Within DFT (r2SCAN), the (110) surface of Co2FeGa in Fm-3m is found to have an E_surf of 2.23 J/m2.
A (001) slab of bismuth gallium oxide BiGa2O4 in I41/amd was studied in DFT (r2SCAN), where its E_surf equals 0.61 J/m2.
Within DFT (r2SCAN), a (001) slab of titanium niobium nitride Ti4NbN5 in I4/m is found to have an E_surf of 1.45 J/m2.
Within r2SCAN+rVV10, the (331) surface of CsK2P in Fm-3m (remark: perhaps lowered by a distortion) is found to have an E_surf of 0.32 J/m2.